First-principles data

With r²SCAN, we obtain for tetragonal BaCr2P2 [I4/mmm] a net magnetic moment μ of 0.00 μB per atom. With r²SCAN, we obtain for SrMn6Ge6 [Cmmm] (remark: metallic, and in good metals electrons carry most of the heat) a ratio of bulk modulus to shear modulus of 1.57, a longitudinal speed of sound of 4.21 km s⁻¹, a transverse elastic wave velocity vt of 2.47 km s⁻¹, an average sound velocity of 2.73 km s⁻¹, a characteristic Debye temperature Θ of 317 K and a κph,min of 0.77 W/m-K. Calculations on triclinic RbLaGe2Cl8 [P-1] with r²SCAN+rVV10 yield a Ge–Cl nearest-neighbor distance of 2.29 angstrom, a La–Cl nearest-neighbor distance of 2.75 angstrom and a Rb–Cl nearest-neighbor distance of 3.17 angstrom. With r²SCAN, we obtain for cubic NbCo4Zn [F-43m] a V/N of 12.4 Å³ per atom. With r²SCAN, we obtain for orthorhombic Ac2BrF5 [Immm] a ΔE_hull of 41 meV atom⁻¹, an energy of cohesion of 5.78 eV per atom, a theoretical density of 6.52 g/cm³ and a formation energy per atom including spin-orbit coupling of -4.176 eV per atom. With HSE, we obtain for tetragonal La2Rh3AuSn4 [P-4m2] a calculated bandgap energy of 0.00 eV. Calculations on tetragonal RhAl4Ge [I41/amd] with r²SCAN yield an aluminum electric field gradient (Vzz) of -3.30 ×10²¹ V/m², an EFG asymmetry (Al) of 0.62, a magnitude of CQ(Al) of 11.7 MHz, a max. NQR freq. (Al) of 3.29 MHz, a germanium electric field gradient (Vzz) of 0.85 ×10²¹ V/m² and an EFG asymmetry (Ge) of 0.00. With r²SCAN, we obtain for MoFeAl2 [P4/mmm] a V/N of 13.9 Å³ per atom.